Simulation summary

At the RPBE//rev-vdW-DF2 level, RhF3 [R-3c] (remark: not checked against measurements) shows an E_form of -1.4 eV per atom. In the lab, it shows a formation enthalpy of -143.6 kcal/mol (298 K).
According to harmonic transition-state theory on RPBE//rev-vdW-DF2, F atom transfer from adsorbed Al(C2H5)F2 to the Al-terminated Al3Ti(110) surface, leaving Al(C2H5)F* has a log₁₀ of the forward rate constant kf (s⁻¹) at 200 °C of 7.8, a log₁₀ of the forward rate constant kf (s⁻¹) at 300 °C of 8.7, a log₁₀ of the forward rate constant kf (s⁻¹) at 400 °C of 9.4, a log10 kb (s⁻¹ per site, unit coverages) at 300 °C of 11.8 and a log10 of the fraction of gas-phase collisions with the surface that lead to reaction at 300 °C of -0.2.
At the HSE06 level, Sb on Zn's site in wurtzite ZnO [P63mc] (charge +2, spin 1/2, about C3v symmetry, nucleus: O with 1 Sb at 1.99 Å and 3 Zn at 2.09 Å, 1.99 Å from the atom with the most spin) (remark: this charge is never the stable one) shows an atomic p spin population ρp (PAW sphere) of 0.094 electrons.
At the harmonic transition-state theory on rev-vdW-DF2 level, the surface reaction WBr(ads) + H(ads) → W(ads) + HBr(ads) on W(110) (remark: this method missed its lab check on barriers) shows a log10 kb (s⁻¹ per site, unit coverages) at 300 °C of 10.5.